According to TASK, rhombohedral Eu-Ni-Cu compound EuNiCu<sub>2</sub> (R3m, rhombohedral) has a N(E) within ~0.2 eV of E<sub>F</sub> of 1.990 states/eV per atom, an avg. Fermi velocity v<sub>F</sub> of 1.239 10⁵ m/s, a spin polarisation of the electronic states near the Fermi level of 81.65 % and a maximum site-projected spin moment of 6.550 Bohr magnetons.
According to rev-vdW-DF2, orthorhombic Ag-Al compound Ag<sub>7</sub>Al (Fmmm, orthorhombic) has a N(E) within ~0.2 eV of E<sub>F</sub> of 0.282 states/eV per atom.
At the DFT-PBEsol level, monoclinic Mn-Ni compound MnNi<sub>6</sub> (C2/m, monoclinic) shows a N(E) within ~0.2 eV of E<sub>F</sub> of 1.471 states/eV per atom, a spin polarisation of the electronic states near the Fermi level of -32.13 % and a maximum site-projected spin moment of 2.607 Bohr magnetons.
According to DFT-PBEsol, orthorhombic Ni-Au-Ga compound Ni<sub>3</sub>Au<sub>3</sub>Ga<sub>2</sub> (Pmmm, orthorhombic) has a N(E) within ~0.2 eV of E<sub>F</sub> of 0.469 states/eV per atom, a Voigt–Reuss–Hill shear modulus of 46.49 GPa, an isotropic Young's modulus in the Voigt–Reuss–Hill (VRH) scheme of 128.4 GPa, a ν (Hill average) of 0.380, a polycrystalline P-wave velocity of 4.191 km s⁻¹ and a transverse sound velocity v<sub>t</sub> of the polycrystalline aggregate of 1.841 km s⁻¹.
According to WC, L12 Pd<sub>3</sub>Fe (P = 7.5 GPa) has a N(E) within ~0.2 eV of E<sub>F</sub> of 0.723 states/eV per atom, a spin polarisation of the electronic states near the Fermi level of -44.24 % and a maximum site-projected spin moment of 3.344 Bohr magnetons. Experiment gives Pd3Fe (AuCu3 type, Pm-3m) at ambient pressure an ordered moment of 2.73 μB (for Fe, literature value, atomic order possibly incomplete).
At the DFT-r2SCAN level, Sc4AgNi2Hg (R-3m) shows a N(E) within ~0.2 eV of E<sub>F</sub> of 0.671 states/eV per atom, a Voigt–Reuss–Hill shear modulus of 35.03 GPa, an isotropic Young's modulus in the Voigt–Reuss–Hill (VRH) scheme of 94.23 GPa, a second-order elastic constant C<sub>11</sub> of 149.6 GPa, a second-order elastic constant C<sub>12</sub> of 79.96 GPa and a second-order elastic constant C<sub>13</sub> of 75.22 GPa.
According to DFT-HSE06, tetragonal Ta-Nb-W compound Ta<sub>4</sub>NbW<sub>5</sub> (P4/mmm, tetragonal) has a N(E) within ~0.2 eV of E<sub>F</sub> of 0.619 states/eV per atom.
According to LDA (VWN), orthorhombic Cu<sub>6</sub>SiGe (Pmm2, orthorhombic) ([100] axis strained uniaxially by -2%) has a N(E) within ~0.2 eV of E<sub>F</sub> of 0.274 states/eV per atom.
According to optB88-vdW, orthorhombic VKHFI<sub>2</sub> (Pmmm, orthorhombic) has a N(E) within ~0.2 eV of E<sub>F</sub> of 0.564 states/eV per atom, a spin polarisation of the electronic states near the Fermi level of 99.99 % and a maximum site-projected spin moment of 1.976 Bohr magnetons.
At the optB88-vdW level, tetragonal GaInAsSb (P4/mmm, tetragonal) shows a N(E) within ~0.2 eV of E<sub>F</sub> of 0.629 states/eV per atom and an avg. Fermi velocity v<sub>F</sub> of 7.592 10⁵ m/s.
According to SG4, rhombohedral bismuth triselenide (R-3m, rhombohedral) (P = 2 GPa) has a N(E) within ~0.2 eV of E<sub>F</sub> of 0.294 states/eV per atom.
According to MS1, cubic V<sub>6</sub>CrGe (vanadium chromium germanide) (Pm-3, cubic) (uniaxially strained by +2.4% along [001], zero transverse strain) has a N(E) within ~0.2 eV of E<sub>F</sub> of 0.846 states/eV per atom.
At the WC level, hexagonal titanium monocarbide (P6<sub>3</sub>/mmc, hexagonal) shows a N(E) within ~0.2 eV of E<sub>F</sub> of 0.260 states/eV per atom and an avg. Fermi velocity v<sub>F</sub> of 4.306 10⁵ m/s.
At the DFT (LDA) level, Ti3Ta2AlC2 (P3m1) shows a N(E) within ~0.2 eV of E<sub>F</sub> of 0.685 states/eV per atom.
According to DFT-r2SCAN, rhombohedral Al<sub>4</sub>N<sub>2</sub>PAs (R3m, rhombohedral) (+1.2% isotropic strain within the (11-20) plane) has a N(E) within ~0.2 eV of E<sub>F</sub> of 0.075 states/eV per atom, an E<sub>strain</sub> of 3.318 meV per atom and a direction-averaged in-plane stress σ<sub>ip</sub> (positive for tension) of 2.960 GPa.
At the TM level, monoclinic Pd-Au compound PdAu<sub>2</sub> (C2/m, monoclinic) ([010] axis strained uniaxially by -3.6%) shows a N(E) within ~0.2 eV of E<sub>F</sub> of 0.365 states/eV per atom.
According to vdW-DF-cx, tetragonal Ta<sub>2</sub>RhIrBa<sub>2</sub>F<sub>2</sub> (P-4m2, tetragonal) has a N(E) within ~0.2 eV of E<sub>F</sub> of 0.807 states/eV per atom.
According to DFT-r2SCAN, tetragonal Mo-Pt-Ni compound MoPt<sub>4</sub>Ni<sub>3</sub> (I4/mmm, tetragonal) (P = 6 GPa) has a N(E) within ~0.2 eV of E<sub>F</sub> of 1.241 states/eV per atom.
According to DFT-PBEsol, tetragonal Ru-Cu compound Ru<sub>4</sub>Cu (I4/m, tetragonal) has a N(E) within ~0.2 eV of E<sub>F</sub> of 1.253 states/eV per atom.
At the N12 level, cubic V-Ni-Co-Ga compound VNiCoGa (F-43m, cubic) (in the unit cell of VIrCoGa) shows a N(E) within ~0.2 eV of E<sub>F</sub> of 1.240 states/eV per atom, an avg. Fermi velocity v<sub>F</sub> of 1.599 10⁵ m/s, a spin polarisation of the electronic states near the Fermi level of -29.62 % and a maximum site-projected spin moment of 0.598 Bohr magnetons.
According to DFT-PBEsol, monoclinic Mo-Nb compound Mo<sub>3</sub>Nb<sub>7</sub> (C2/m, monoclinic) has a N(E) within ~0.2 eV of E<sub>F</sub> of 0.883 states/eV per atom, a Voigt–Reuss–Hill shear modulus of 46.44 GPa, an isotropic Young's modulus in the Voigt–Reuss–Hill (VRH) scheme of 129.7 GPa, a ν (Hill average) of 0.397, a polycrystalline P-wave velocity of 5.400 km s⁻¹ and a transverse sound velocity v<sub>t</sub> of the polycrystalline aggregate of 2.232 km s⁻¹.
At the DFT (LDA) level, cubic Nb-Mo-Ni compound Nb<sub>2</sub>MoNi (Fm-3m, cubic) shows a N(E) within ~0.2 eV of E<sub>F</sub> of 1.181 states/eV per atom and an avg. Fermi velocity v<sub>F</sub> of 3.272 10⁵ m/s.
According to LAK, tetragonal Sc-Ir-In compound Sc<sub>5</sub>IrIn<sub>4</sub> (P4/mmm, tetragonal) (+0.5% isotropic strain within the (001) plane) has a N(E) within ~0.2 eV of E<sub>F</sub> of 0.733 states/eV per atom.
According to DFT-r2SCAN, CsCl-type cobalt monosilicide (Pm-3m, cubic) ([111] axis strained uniaxially by -0.5%) has a N(E) within ~0.2 eV of E<sub>F</sub> of 0.457 states/eV per atom, an avg. Fermi velocity v<sub>F</sub> of 2.761 10⁵ m/s, a spin polarisation of the electronic states near the Fermi level of -61.39 %, a maximum site-projected spin moment of 0.972 Bohr magnetons, an E<sub>strain</sub> of -1.270 meV per atom and a σ (uniaxial, tension positive) of -1.421 GPa.
According to DFT-PBEsol, tetragonal CuTl<sub>5</sub>O<sub>2</sub>Te (P4/mmm, tetragonal) has a N(E) within ~0.2 eV of E<sub>F</sub> of 0.306 states/eV per atom.
According to MS-PBEl, Ta5Ga2C3 (R-3m) has a N(E) within ~0.2 eV of E<sub>F</sub> of 0.219 states/eV per atom.
At the optPBE-vdW level, tetragonal Cu-Ni-Al compound Cu<sub>2</sub>NiAl<sub>3</sub> (P4/mmm, tetragonal) shows a N(E) within ~0.2 eV of E<sub>F</sub> of 0.226 states/eV per atom, a Voigt–Reuss–Hill shear modulus of 34.99 GPa, an isotropic Young's modulus in the Voigt–Reuss–Hill (VRH) scheme of 95.84 GPa, a second-order elastic constant C<sub>11</sub> of 146.3 GPa, a second-order elastic constant C<sub>12</sub> of 95.62 GPa and a second-order elastic constant C<sub>13</sub> of 126.1 GPa.
According to DFT-r2SCAN, TiIrCu4 (F-43m) (+2.4% biaxial strain in the (001) plane) has a N(E) within ~0.2 eV of E<sub>F</sub> of 0.783 states/eV per atom and a direction-averaged in-plane stress σ<sub>ip</sub> (positive for tension) of 7.255 GPa.
At the DFT-r2SCAN level, cubic BiSnSrBaO<sub>6</sub> (F-43m, cubic) shows a N(E) within ~0.2 eV of E<sub>F</sub> of 0.108 states/eV per atom.
According to DFT-HSE06, Mg6SnAl (P4/mmm) (on the lattice of Mg6GaAl) has a N(E) within ~0.2 eV of E<sub>F</sub> of 0.340 states/eV per atom.
At the revTPSS level, tetragonal PtBa<sub>2</sub>O<sub>2</sub>F<sub>2</sub> (I4/mmm, tetragonal) shows a N(E) within ~0.2 eV of E<sub>F</sub> of 0.420 states/eV per atom.
At the DFT-PBEsol level, PtCo3Ga4 (R3) shows a N(E) within ~0.2 eV of E<sub>F</sub> of 0.801 states/eV per atom, a spin polarisation of the electronic states near the Fermi level of -11.66 % and a maximum site-projected spin moment of 0.391 Bohr magnetons.